First-principles data

Compound	System	Theory	Spin population summed over all As atoms [electrons]	Spin population summed over all Fe atoms [electrons]	Spin population summed over all Ga atoms [electrons]	Spin population summed over all N atoms [electrons]
wurtzite gallium nitride	Fe-on-Ga substitution adjacent to an As-on-N substitution, S = 5/2 center, net charge 0, symmetry ~C3v	DD-PBE0 on HSE06 geometries	0.18	3.93	0.18	0.71